Simulation summary

r²SCAN+rVV10 run on bare iridium (111) substrate, band of the bend of IrH bonded to 9 Ir (the higher in wavenumber of 2 such; one mode per cell) at the reacting site before the step Me* + H* → CH4 (earlier: CH4 dissociates at a bond to H), cell covering 1.0 square nanometres (remark: not checked against measurements) finished: infrared intensity (per cell, field normal to the surface) = 0.1 km/mol
r2SCAN run on monoclinic Ga2O3, Be dopant on a Ga site, defect charge 0, Ga site with coordination number 4, local symmetry Cs finished: mean distance from Be to 3 O neighbours (for the defect's Be) = 1.636 Å, net spin moment = 1 μB
optB86b-vdW run on a 4-layer stack of GaS in AbbA BccB CaaC BccB stacking, sites lettered from the bottom, anions in capitals (remark: not checked against measurements) finished: valence band maximum relative to the vacuum above = -5.883 eV, conduction band minimum relative to the vacuum above = -4.091 eV
r2SCAN run on rutile TiO2 [P42/mnm], Co on Ti's site, net spin 2 μB at charge +1 and 1 μB at charge 0 (remark: one charge is never the lowest (negative U); the same atoms are lower as another defect; one charge would lose its carrier to a band; depends on the cell's size; such energies were too low in their lab check) finished: vertical emission energy if radiative (electron capture at charge +1) = 1.64 eV
ωB97M-V//ωB97X-D3(BJ) run on gas-phase dissociation NiF(iPr-amd)⁻ → NiF + iPr-amd⁻, iPr-amd: N,N'-diisopropylacetamidinato (remark: not checked against measurements) finished: dissociation energy at 0 K = 3.09 eV
rev-vdW-DF2 on r²SCAN+rVV10 geometries run on amorphous Hf2Si2O5N2, reaction Si-N + HCl → Si-Cl + H-N of one molecule with one Si-N bond, mean over 3 typical bonds (remark: the same calculation in r2SCAN+rVV10 missed its lab check on reaction energies; a learned potential made the glass; the search is unsure in glasses with a metal; many such bonds gave no path; at some sites the attacked bond doesn't fully break) finished: reaction energy (from the free gas and the empty glass, negative if favourable) = 0.87 eV
RPBE run on H diffusion along the Σ5 (310)[001] symmetric tilt grain boundary in bcc W (remark: the same calculation in r2SCAN missed its lab check) finished: activation energy including any defect formation (along [001]) = 0.35 eV, activation energy including any defect formation (along [1-30]) = 0.61 eV, activation energy in the easiest direction minus the bulk's = 0.15 eV, activation energy in the easiest direction minus the bulk's, plus the segregation energy = -0.85 eV
r2SCAN run on amorphous multicomponent oxide with In, Ga and Zn cations in a mole ratio of 2:3:1, 15 O atoms (those within 4 Å of the defect) at an O vacancy (charge +2; the missing O was bonded to 2 In and 2 Ga; nearest metals Ga at 2.2 Å, In at 2.4 Å, In at 2.5 Å, Ga at 3.0 Å and Ga at 3.3 Å) (remark: not checked against measurements; a learned potential made the glass; without the cell's charged background, about 0.2 eV higher per unit of positive charge) finished: mean initial-state O 1s binding-energy shift (relative to the same atoms without the defect) = 0.16 eV
rev-vdW-DF2 run on Ta(CH3OH)(CH3O)4N adsorbed on N-terminated ε-TaN(10-11) (remark: some starts fell apart, so it may be short-lived) finished: net Bader charge on the adsorbate = -1.36 e, work function change on adsorption (one adsorbate per 1.96 nm²) = -0.73 eV, highest harmonic wavenumber of the adsorbate = 3040 cm-1
r²SCAN with HSE06 band edges + a hydrogenic model with r²SCAN's band mass run on wurtzite InN, interstitial Ag, μ_Ag − μ_Ag(elemental) = -0.19 eV (remark: an unsure finite-size correction; a lower state may be missing; not checked against measurements) finished: formation energy with Fermi level at valence band top (charge 0) = 3.25 eV
PBEsol on HSE06 geometries run on rutile SnO2 [P42/mnm], Rh on Sn's site, charge 0, spin 1/2, about D2h symmetry, nucleus: Rh with 6 O at 1.97 to 2.01 Å, part of the defect and with the most spin (remark: transition-metal guests' couplings missed their lab check; the orbital term is left out, and may be large) finished: isotropic ¹⁰³Rh hyperfine coupling a = 24.4 MHz, axial ¹⁰³Rh hyperfine coupling b (A∥ = a + 2b) = 20.7 MHz
G0W0@ωB97X-D3(BJ)//ωB97X-D3(BJ) run on gaseous Ir(Me-amd)(C2H4), name: (N,N'-dimethylacetamidinato)(ethylene)iridium (remark: not checked against measurements) finished: binding energy of occupied level 19 (counted from the highest, with levels of like energy grouped) = 18.7 eV, binding energy of occupied level 20 (counted from the highest, with levels of like energy grouped) = 21.3 eV, binding energy of occupied level 21 (counted from the highest, with levels of like energy grouped) = 23.3 eV, binding energy of occupied level 22 (counted from the highest, with levels of like energy grouped) = 24.0 eV, binding energy of occupied level 23 (counted from the highest, with levels of like energy grouped) = 26.7 eV, binding energy of occupied level 24 (counted from the highest, with levels of like energy grouped) = 29.4 eV
LAK ΔSCF on r²SCAN geometries run on amorphous In-Ga-Zn oxide (In:Ga:Zn = 3:2:1), In atom (neighbours O at 2.04, 2.13, 2.22, 2.43 and 2.60 Å; H at 1.79 Å; nearest metal Ga at 3.14 Å; 1.79 Å from the defect) at interstitial H (charge -1; as H on metal; nearest metals In at 1.8 Å, Ga at 1.9 Å, Ga at 2.3 Å, In at 2.6 Å and Ga at 3.7 Å) (remark: not checked against measurements; a learned potential made the glass; usually not the lowest form at this charge; includes a lasting rearrangement of the glass; without the cell's charged background, about 0.2 eV higher per unit of positive charge) finished: core-level In 3d binding-energy shift (relative to its element's mean in the defect-free film) = 0.25 eV
rev-vdW-DF2 run on RuCl2(CO)3* dissociation to RuCl(CO)3* + Cl* on the RuAl(110) surface exposing both Al and Ru (remark: this method puts whole depositions too far uphill) finished: reaction energy (each species adsorbed separately) = -0.77 eV
DD-PBE0 on HSE06 geometries run on antiferrodistortive TiSrO3, Co dopant on a Ti site, charge +1, spin 1, about C1 symmetry, nucleus: O with 1 Co at 1.75 Å, 1 Ti at 2.27 Å and 4 Sr at 2.66 to 2.83 Å, 1.75 Å from the atom with the most spin (remark: a lower, rearranged state exists; some of the distortion may be the host's own) finished: isotropic ¹⁷O hyperfine coupling a = -12.1 MHz, axial ¹⁷O hyperfine coupling b (A∥ = a + 2b) = 15.0 MHz, quadrupole coupling eQVzz/h of ¹⁷O = -4.71 MHz, net spin on the atom (in its Voronoi cell) = 0.320 electrons
PBEsol on HSE06 geometries run on monoclinic ZrO2 [P21/c], Ge on Zr's site next to Nb on Zr's site, charge 0, spin 1/2, about C1 symmetry, nucleus: Nb with 7 O at 1.94 to 2.30 Å, part of the defect, 3.88 Å from the atom with the most spin (remark: not checked against measurements; this charge is never the stable one) finished: quadrupole coupling eQVzz/h of ⁹³Nb = -73.0 MHz
PBEsol run on a 3-atom Bi cluster on bare ZrN(100), unreacted with the surface (remark: the same calculation in r2SCAN+rVV10 missed its lab check; the program warned about an electronic state) finished: energy of the heaped or upright form less the flat-lying form = 1.12 eV
r2SCAN run on C-type Y2O3, Ge-O pair (Ge_Y–O_i), q = +1, 6-fold coordinated Y site, host Y–O bond lengths 2.25–2.33 Å finished: Bader charge of Y (one atom 4.1 Å from the defect's centre) = 2.20 e
r2SCAN run on C [Fd-3m, cubic], substitutional Al on the C site at the 30° Shockley partial dislocation, Burgers vector 1/6⟨112⟩, line along ⟨110⟩, glide plane (111), core structure: glide set, with its core atoms paired along the line, one defect per 10.1 Å of line (remark: not checked against measurements) finished: transition level above the bulk valence band (+1/0, at the core) = 0.18 eV, transition level above the bulk valence band (0/-1, at the core) = 0.93 eV, transition level above the bulk valence band (0/-1, in the bulk) = 0.64 eV
HSE06 on r²SCAN geometries run on amorphous multicomponent oxide with In, Ga and Zn cations in a mole ratio of 2:1:3, In atom (bonded to 5 O at 2.11 to 2.32 Å), pristine, quenched model 6 (remark: such values missed their lab check, which had only other elements; a learned potential made the glass) finished: quadrupole coupling C_Q of ¹¹⁵In = 209 MHz
DD-PBE0 on HSE06 geometries run on sinoite (Si2N2O), F-P pair (F_O–P_Si), charge -1, spin 1/2, about C1 symmetry, nucleus: Si with 1 O at 1.63 Å and 3 N at 1.71 to 1.75 Å, 3.09 Å from the atom with the most spin (remark: this charge is never the stable one) finished: net spin on the atom (in its Voronoi cell) = 0.020 electrons
LAK on r²SCAN geometries run on amorphous Ga-Zn-O with Ga:Zn = 2:1, Ga atom (bonded to 4 O; 2.27 Å from the defect) at an O vacancy with one H 2.5 Å away (charge -1; as H on metal; the missing O was bonded to 2 Ga and 2 Zn; the metals nearest to the vacant site are Zn at 1.6 Å, Ga at 2.1 Å, Ga at 2.2 Å, Zn at 2.4 Å and Ga at 3.6 Å) (remark: such values missed their lab check; a learned potential made the glass; metals trap two of the electrons; the sign means little, as η is near 1) finished: quadrupole coupling C_Q of ⁷¹Ga = 10.9 MHz
r2SCAN run on amorphous In-Ga oxide (In:Ga = 1:1), 11 non-hydroxyl O atoms (those within 4 Å of the defect) at interstitial H (charge +1; as a hydroxyl; nearest metals In at 2.6 Å, In at 2.6 Å, In at 3.0 Å, In at 3.4 Å and In at 3.4 Å) (remark: not checked against measurements; a learned potential made the glass; without the cell's charged background, about 0.2 eV higher per unit of positive charge) finished: mean initial-state O 1s binding-energy shift (relative to the same atoms without the defect) = 0.07 eV
r2SCAN run on amorphous Ga-Zn-O with Ga:Zn = 1:2, Zn atom (bonded to 4 O; 3.77 Å from the defect) at an O vacancy holding two H (charge 0; as two H on metals; the missing O was bonded to 4 Zn; nearest metals Zn at 1.6 Å, Zn at 1.8 Å, Zn at 2.3 Å, Zn at 2.6 Å and Zn at 3.4 Å) (remark: such values missed their lab check; a learned potential made the glass) finished: quadrupole coupling C_Q of ⁶⁷Zn = -25.0 MHz, field-gradient asymmetry η = 0.71